Simulation summary

Sc₂FeCo₃, (10-10) surface slab, film thickness ~8 Å, plane indexed on the ordered lattice, Zr replacing the outermost Sc atoms / hybrid DFT (HSE06) / magnetic moment: 0.96 μB/atom